Simulation summary

We ran TPSS on ordered Cs0.5Rb1.5PdH4 (space group P-4, tetragonal) (remark: doubtful: it includes the strain energy of another functional's geometry) and found that its energy of mixing from Cs2PdH4 and Rb2PdH4 in the P42/mnm structure is 2.313 meV/atom.
When BaLiMg2 (space group P4/mmm, tetragonal) is calculated with HSE06, the computed band gap is 0.00 eV.
We ran SevenNet-l3i5 (machine-learned potential) on AgGaZr6 (space group Pm-3, cubic) and found that its shear modulus (Hill average) is 24.75 GPa, its Young's modulus (Hill average) is 68.13 GPa, its elastic constant C11 is 147.7 GPa, its elastic constant C12 is 63.96 GPa, its elastic constant C44 is 17.16 GPa and its Poisson's ratio (Hill average) is 0.376.
We ran HSE06 on RuCu4 (space group R-3m) (remark: without LO-TO splitting) and found that its highest zone-center phonon is 233 cm⁻¹.
When ordered PbGe0.4Si0.6 (space group Imm2, orthorhombic) (same cell size and shape as Sn5Ge2Si3) is calculated with HSE06, the density of states within about 0.2 eV of the Fermi level is 0.162 states/eV per atom.
When CoFeP2Sr (space group I-4m2, tetragonal) is calculated with rMS-RPBEl, the density of states within about 0.2 eV of the Fermi level is 0.371 states/eV per atom.
When BeAg2SnTe4 (space group I-42m) (+0.75% shear strain between [100] and [001]) is calculated with PBEsol, the density of states within about 0.2 eV of the Fermi level is 0.199 states/eV per atom, the energy relative to the unstrained cell is 0.118 meV/atom and the shear stress is 0.171 GPa.
When chalcopyrite As2MgSi (under biaxial strain of +3% in the (001) plane) is calculated with r2SCAN, the lowest optical phonon at the zone centre (negative if imaginary) is 89.31 cm⁻¹.